DFT results

TaCl5/C54-TiSi2(001) adsorption system with a bare substrate, molecular adsorption, coverage 0.64 nm⁻²
functional: optB88-vdW
remark: the thin slab distorts; the surface is metastable, as it has a lower form; at best metastable, as a reacted form is lower in r2SCAN+rVV10
d_min(Ta_ads-Si_surf): 2.56 Å

N2 as a molecular interstitial in an amorphous oxide with cation composition In:Ga = 2:1, mean of sites neighboring voids, ε_F at the CBM, chemical potential set by N2 gas
functional: HISS
remark: a learned potential made the glass; not checked against measurements; without dispersion
E_f (q = 0): 1.67 eV

reaction MoCl4(g) + Si2H6(g) → Mo(s) + 2 SiCl2(g) + 3 H2(g)
functional: r²SCAN+rVV10//rev-vdW-DF2
remark: this method missed its lab check, putting depositions too far uphill
reaction energy (electronic): 0.88 eV
Gibbs free energy of reaction at 200 °C and 1 bar partial pressure of each gas: -1.01 eV
Gibbs free energy of reaction at 300 °C and 1 bar partial pressure of each gas: -1.36 eV
Gibbs free energy of reaction at 400 °C and 1 bar partial pressure of each gas: -1.71 eV

N dopant at the O site of amorphous In-Zn-O with cation ratio In:Zn = 1:2, at an O site with original Zn–O bond lengths of 1.88, 1.92, 1.94 and 2.12 Å
functional: HSE06 (relaxed in HSE06)
remark: a learned potential made the glass; not checked against measurements, and a related check on crystals missed; one site in one model
trap depth E_c − E_t (+/0): 0.55 eV
trap depth E_c − E_t (0/−): 0.28 eV
trap level E_t − E_v (+/−): 1.65 eV
trap level E_t − E_v (+/0): 1.51 eV
trap level E_t − E_v (0/−): 1.79 eV

Nb on Hf's site beside a vacancy of S in free-standing monolayer 1T-HfS2
functional: r²SCAN+rVV10
remark: depends on the cell's size; not checked against measurements
formation energy when neutral (from bcc Nb, hcp Hf and α-S): 5.63 eV

non-crystalline Ga-Zn oxide of metal composition Ga:Zn = 1:2, O atom (of a hydroxyl; neighbours Ga at 1.88 Å (which has 4 O), Zn at 1.98 Å (4 O), Zn at 2.24 Å (5 O); H at 1.003 Å; 1.0 Å from the defect) at interstitial H (charge +1; as a hydroxyl; nearest metals Ga at 2.4 Å, Zn at 2.5 Å, Zn at 2.5 Å, Zn at 2.6 Å and Zn at 2.8 Å)
functional: r2SCAN
remark: not checked against measurements; a learned potential made the glass; includes a lasting rearrangement of the glass; without the cell's charged background, about 0.2 eV higher per unit of positive charge; with the core hole its sign may differ
O 1s BE shift (initial state only) vs. mean O BE of the defect-free film: 1.27 eV
ΔE_B(O 1s, initial state) with respect to the same site in the defect-free cell: 1.77 eV

Si adatom on the Si-terminated (111) surface of CsCl-type RuSi, ideal surface with the energetically preferred termination
functional: PBEsol + transition-state theory with r²SCAN vibrations
remark: the same calculation in r2SCAN missed its lab check on pure metals' adatoms; this ideal face wouldn't be stable in equilibrium
log₁₀(D_d / cm² s⁻¹) at 300 °C: -10.3

H-covered GaN(0001), strained by −1.5% in its plane, reaction H* + H* → H2(g) (recombinative desorption) at two neighbouring top atoms (Ga-H and Ga-H), 3/4 ML H, 1.02 nm² supercell
functional: ωB97M-V//r²SCAN+rVV10
remark: r2SCAN+rVV10 missed its lab check on barriers
activation energy: 2.92 eV
E_a,rev (from adsorbed products): 0.46 eV

graphite (0001) substrate, one impact of a neutral 30 eV Ar atom, normal incidence, impact parameters 0.70 and 0.72 Å to two top-layer C atoms, slab at 0 K, depth measured from the topmost host atom, positive inward
functional: r²SCAN molecular dynamics
remark: one trajectory, not a mean
projectile d_NN (t = 1.1 fs): 3.39 Å
projectile d_NN (t = 6.5 fs): 2.76 Å
projectile d_NN (t = 12 fs): 2.16 Å
projectile d_NN (t = 18.1 fs): 1.70 Å
projectile d_NN (t = 21.2 fs): 1.63 Å
projectile d_NN (t = 38.4 fs): 2.42 Å

bare Co(0001), H2 adsorbed on a full inhibitor layer of bis(dimethylamino)dimethylsilane (bound by SiMe2(NMe2)2 → SiC6H17N2* + ½ H2; 0.7 per nm²), 1.47 nm² cell, gas at 10 Pa
functional: transition-state theory on rev-vdW-DF2//r²SCAN+rVV10
remark: r2SCAN+rVV10 missed its lab check on layers' densities and losses; includes a rearrangement of the surface
log10 of the equilibrium fractional coverage by the intact molecule at 250 °C, ignoring reactions: -9.1

pair of neutral Sr and Bi atoms in vacuum, lowest electronic state found, relative to the separated-atom limit
functional: scalar-relativistic MP2
remark: not checked against measurements; lacks spin-orbit coupling, which matters here
interatomic potential at 1.8 Å: 15.75 eV
interatomic potential at 2 Å: 7.724 eV
interatomic potential at 2.2 Å: 3.540 eV
interatomic potential at 2.4 Å: 1.509 eV

the gas-phase reaction Al(C2H5)2(dmap) → Al(CH3NCH2CH(CH3)O)(C2H5)2 + CH3, dmap: 1-dimethylamino-2-propoxide
functional: RPBE//PBE0-D3(BJ)
remark: not checked against measurements
ΔH_rxn at 298 K: 236.8 kJ/mol

wurtzite AlN (space group P63mc), vacancy of Al next to a vacancy of N, charge +3, spin 3/2, about Cs symmetry, nucleus: Al with 4 N at 1.87 to 1.88 Å, 1.88 Å from the atom with the most spin, mean of 2 alike
functional: DD-PBE0 on HSE06 geometries
remark: a state with opposed spins is lower; the ground state is unsure; the isotropic part lacks core polarization
isotropic component of the aluminum-27 hyperfine interaction: -9.62 MHz
²⁷Al anisotropic hyperfine constant b (A∥ = a + 2b): 0.47 MHz

N on O's site in amorphous In-Ga-Zn oxide (In:Ga:Zn = 3:2:1), at an O site originally bonded to Ga at 1.91 Å, In at 2.17 Å, In at 2.21 Å, Zn at 2.24 Å, Fermi level at the conduction band minimum, against ½N2 and ½O2
functional: r2SCAN
remark: a learned potential made the glass; not checked against measurements, and a related check on crystals missed; a single hole may be bound too weakly; one site in one model
E_f (q = 0): 4.67 eV

non-crystalline In-Ga oxide of metal composition In:Ga = 3:1, O atom (bonded to 3 In; 3.41 Å from the defect) at interstitial H (charge -1; as a hydroxyl; nearest metals In at 2.5 Å, In at 2.7 Å, In at 2.7 Å, In at 2.7 Å and In at 2.8 Å)
functional: r2SCAN
remark: such values missed their lab check; a learned potential made the glass; it may ionize in a larger cell; metals trap two of the electrons, and in HSE06 such forms are almost never as stable as charge +1
NQCC C_Q for ¹⁷O: 6.56 MHz
electric-field-gradient (EFG) asymmetry η: 0.52

coincidence interface of Al3Sc(111) with Si-terminated 3C-SiC(111), periodic interface cell with 4:13 surface cells, 13.9° between the lattices, SiC strain 4.1% × 4.1%
functional: r2SCAN
remark: this method missed its lab check; an idealized interface; the partner is strained, as a thick film wouldn't be; its electronic or magnetic state is unsure
thermodynamic work of adhesion: 2.43 J m⁻²

F_i defect in amorphous In-Ga-Zn oxide, cation ratio In:Ga:Zn = 5:1:3, at a site where it rests at charge -1 as a fluoride ion, with F bonded to Ga at 2.01 Å, In at 2.24 Å, Zn at 2.44 Å, Fermi level at the conduction band minimum, against ½F2
functional: HSE06
remark: a learned potential made the glass; not checked against measurements; one site in one model
E_f (q = -1): -3.09 eV

monoclinic Ga2O3, H–vacancy complex (H(i)–V(Ga)), charge -1, spin 1/2, on the Ga site with 4 O at a mean 1.84 Å, about Cs symmetry, nucleus: O with 4 Ga at 1.87 to 2.09 Å, 2.74 Å from the atom with the most spin, mean of 2 alike
functional: r²SCAN on HSE06 geometries
remark: in a test radical the isotropic part was over 25% off the all-electron value
isotropic hyperfine interaction with the oxygen-17 nucleus: -5.24 MHz
uniaxial hyperfine constant b of the oxygen-17 nucleus (A∥ = a + 2b): -5.91 MHz

Mg-doped wurtzite ZnO with Mg on 8.33% of cation sites, stress-free, Zn44Mg4O48 SQS supercell, one configuration
functional: PBEsol
remark: the same calculation in r2SCAN+rVV10 missed its lab check
ε∞ (E ⊥ c): 4.87
ε_∞ parallel to c: 4.95

NiSi (space group Pnma), freestanding 1.17-nm-thick (010)-oriented thin film, 7-atomic-layer slab, ordered N adsorption on the top side at a coverage of 3.5 × 10¹⁴ atoms/cm², conduction along [001] at 300 K
functional: r2SCAN
remark: not checked against measurements
ballistic Landauer conductance per unit width at μ − E_F = -0.2 eV: 4.90 G₀/nm
ballistic Landauer conductance per unit width at μ − E_F = -0.1 eV: 4.69 G₀/nm
ballistic Landauer conductance per unit width at μ − E_F = +0.1 eV: 4.87 G₀/nm
ballistic Landauer conductance per unit width at μ − E_F = +0.2 eV: 4.71 G₀/nm

nitrogen incorporated in place of oxygen in an amorphous oxide of In, Ga and Zn in the atomic ratio 2:2:1, where the host O atom was bonded to Zn at 2.13 Å and to In at 2.12, 2.19 and 2.25 Å
functional: DD-PBE0
remark: a learned potential made the glass; not checked against measurements, and a related check on crystals missed; a single hole may be bound too weakly; one site in one model
trap depth E_c − E_t (+/0): 0.95 eV
trap depth E_c − E_t (0/−): 1.53 eV
trap level E_t − E_v (+/0): 2.44 eV
trap level E_t − E_v (0/−): 1.86 eV

free-standing (100) slab of polar orthorhombic (Pca21) HfO2 with 6 cation layers, bulk polarization along c, pristine surfaces
functional: HSE06 on r²SCAN+rVV10 geometries
remark: not checked against measurements; the k-mesh can miss a band edge
mean ionization potential (IP) of the top and bottom surfaces: 8.39 eV
average electron affinity (EA) of the top and bottom surfaces: 2.97 eV
calculated band gap (counting any surface states): 5.4 eV

fcc Ir (space group Fm-3m), In on Ir's site
functional: r2SCAN
remark: the same calculation in PBEsol missed its lab check
trace of the relaxation volume tensor: 4.7 Å³
dE_f/dε for biaxial strain in the (111) plane, tension positive: -163 meV/%
slope of defect formation energy vs. axial tensile strain, uniaxial stress in the [100] direction: -48 meV/%

oxidative addition reaction Rh(CH2CHCH2)(CO) + SiH4 → RhH(CH2CHCH2)(SiH3)(CO) in the gas phase
functional: PW6B95-D3(BJ)//ωB97X-D3(BJ)
remark: the same calculation in ωB97M-V missed its lab check on transition metals' reaction enthalpies; the bond is only partly broken in the product
heat of reaction ΔH at 298 K: -123.1 kJ/mol